First-principles data

With DFT (r2SCAN), we obtain for an O atom (bonded to 1 In and 2 Ga; 3.37 Å from the defect) at interstitial H (charge +1; as a hydroxyl; nearest metals Ga at 2.4 Å, Ga at 2.5 Å, Ga at 2.6 Å, In at 2.8 Å and Ga at 2.8 Å) in amorphous InGaO_x (In/Ga = 1/5) (remark: not checked against measurements; a learned potential made the glass; without the cell's charged background, about 0.2 eV higher per unit of positive charge; with the core hole its sign may differ) an O 1s binding energy shift in the initial-state approximation, relative to the O mean in the pristine film of -0.17 eV and an O 1s binding energy shift without final-state effects, relative to the same atom in the absence of the defect of 0.29 eV.